Computed values

Zn₂InSb₂ in I4/mmm (-1.2% biaxial strain in the (110) plane) was studied in r2SCAN+SOC, where its electronic DOS in a window of about ±0.2 eV centered on the Fermi energy equals 0.323 states/eV per atom, its E_strain equals 0.364 meV atom⁻¹ and its mean biaxial stress (tension positive) equals -0.222 GPa. Co₅PbGe in P4/mmm was studied in HSEsol, where its electronic DOS in a window of about ±0.2 eV centered on the Fermi energy equals 0.283 states/eV per atom, its degree of spin polarisation around E_F equals -16.94 % and its maximum site-projected spin moment equals 1.989 Bohr magnetons. Within LDA, RuB in P-6m2 (at 4.5 GPa) is found to have an electronic DOS in a window of about ±0.2 eV centered on the Fermi energy of 0.259 states/eV per atom and an average electron speed at the Fermi level of 6.944 10⁵ m/s. Within PBEsol, Ta₂P₃ in C2/m is found to have an electronic DOS in a window of about ±0.2 eV centered on the Fermi energy of 0.457 states/eV per atom. Within r2SCAN, Fe₅Ga in P4/mmm is found to have an electronic DOS in a window of about ±0.2 eV centered on the Fermi energy of 0.631 states/eV per atom, a degree of spin polarisation around E_F of -51.06 % and a maximum site-projected spin moment of 2.756 Bohr magnetons. ordered LaAuAl₀.₅In₀.₅Ga₂ in Pmm2 was studied in WC, where its electronic DOS in a window of about ±0.2 eV centered on the Fermi energy equals 0.274 states/eV per atom. Within PBEsol, Rh₂CoGe in I4/mmm (on the lattice of Rh2CoSn) is found to have an electronic DOS in a window of about ±0.2 eV centered on the Fermi energy of 1.143 states/eV per atom, an average electron speed at the Fermi level of 2.451 10⁵ m/s, a degree of spin polarisation around E_F of -52.22 %, a maximum site-projected spin moment of 1.786 Bohr magnetons, a magnetocrystalline anisotropy K per atom (K > 0 for an easy axis) of -0.168 meV atom⁻¹ and a K_MCA (> 0 for an easy axis) of -1.893 MJ/m³. iridium (-3% biaxial strain in the (110) plane) was studied in optB88-vdW, where its electronic DOS in a window of about ±0.2 eV centered on the Fermi energy equals 0.943 states/eV per atom, its average electron speed at the Fermi level equals 7.691 10⁵ m/s, its E_strain equals 60.78 meV atom⁻¹ and its mean biaxial stress (tension positive) equals -23.00 GPa. YPd₂Al in P6₃/mmc was studied in WC, where its electronic DOS in a window of about ±0.2 eV centered on the Fermi energy equals 0.569 states/eV per atom. W₂Si in P3̄1m (+2% biaxial strain in the (0001) plane) was studied in TASK, where its electronic DOS in a window of about ±0.2 eV centered on the Fermi energy equals 0.380 states/eV per atom. Within r2SCAN, bismuth monotelluride in Fm3̄m (+1.5% biaxial strain in the (001) plane, other dimensions held) is found to have an electronic DOS in a window of about ±0.2 eV centered on the Fermi energy of 0.808 states/eV per atom, an average electron speed at the Fermi level of 11.54 10⁵ m/s, an E_strain of 5.964 meV atom⁻¹ and a mean biaxial stress (tension positive) of 1.810 GPa. Within HSE06, Au₄Ag₂Cd₃ in C2/m (-0.8% biaxial strain in the (010) plane) is found to have an electronic DOS in a window of about ±0.2 eV centered on the Fermi energy of 0.243 states/eV per atom, an E_strain of 1.104 meV atom⁻¹ and a mean biaxial stress (tension positive) of -1.381 GPa. Within r2SCAN, ordered Zr₁.₅Ti₁.₅TaN in Fmmm is found to have an electronic DOS in a window of about ±0.2 eV centered on the Fermi energy of 0.659 states/eV per atom. Within SCAN+rVV10, titanium in Pm3̄n is found to have an electronic DOS in a window of about ±0.2 eV centered on the Fermi energy of 1.568 states/eV per atom, a degree of spin polarisation around E_F of -27.71 % and a maximum site-projected spin moment of 0.730 Bohr magnetons. Within r2SCAN, Hf₅ZrSn₂Ge in Amm2 (+2.4% uniaxial strain along [010]) is found to have an electronic DOS in a window of about ±0.2 eV centered on the Fermi energy of 0.327 states/eV per atom, an E_strain of 6.206 meV atom⁻¹ and a uniaxial stress (+ tensile, − compressive) of 3.901 GPa. RhCo₃Al₄ in P4/mmm (+2.25% uniaxial strain along [001], other dimensions held) was studied in PBEsol, where its electronic DOS in a window of about ±0.2 eV centered on the Fermi energy equals 0.542 states/eV per atom, its E_strain equals 5.545 meV atom⁻¹ and its uniaxial stress (+ tensile, − compressive) equals 6.512 GPa. Mg6InAl in P4/mmm was studied in mBEEF, where its electronic DOS in a window of about ±0.2 eV centered on the Fermi energy equals 0.374 states/eV per atom. Within PBEsol, PbSi₃C₂Ge₂ in P4̄m2 is found to have an electronic DOS in a window of about ±0.2 eV centered on the Fermi energy of 0.178 states/eV per atom. Within PBEsol, HfMn₂Sb₂ in I4/mmm is found to have an electronic DOS in a window of about ±0.2 eV centered on the Fermi energy of 0.653 states/eV per atom, a degree of spin polarisation around E_F of -11.45 % and a maximum site-projected spin moment of 2.870 Bohr magnetons. A two-dimensional structure of TaSSe (+3% uniaxial strain along a shortest lattice vector) was studied in LDA, where its electronic DOS in a window of about ±0.2 eV centered on the Fermi energy equals 0.796 states/eV per atom, its E_strain equals 8.226 meV atom⁻¹ and its uniaxial stress (tension positive) equals 2.763 N/m. Within PBEsol, Au₃CoIn₂ in P3m1 is found to have an electronic DOS in a window of about ±0.2 eV centered on the Fermi energy of 0.628 states/eV per atom, a degree of spin polarisation around E_F of -39.66 % and a maximum site-projected spin moment of 1.471 Bohr magnetons. Within r2SCAN, ordered Mg₀.₂₅Cd₀.₇₅Se₀.₇₅Te₀.₂₅ in Pmm2 (+0.5% biaxial strain in the (001) plane) (remark: doubtful: the average over energy may be far from the value at the Fermi level itself, and can even change the other way) is found to have an electronic DOS in a window of about ±0.2 eV centered on the Fermi energy of 0.107 states/eV per atom. Within GAM, PtCu5Ti4 in P3m1 is found to have an electronic DOS in a window of about ±0.2 eV centered on the Fermi energy of 0.812 states/eV per atom. Within MS1, MgIrZn2O6 in R3 is found to have an electronic DOS in a window of about ±0.2 eV centered on the Fermi energy of 0.630 states/eV per atom.